{"formula": "ZnOs3Hf4", "sg": "P4/mmm", "xc": "r2SCAN meta-GGA", "work of adhesion to sapphire(0001) by r2SCAN [J/m²]": 1.29, "wetting ratio with sapphire(0001) by r2SCAN": 0.32}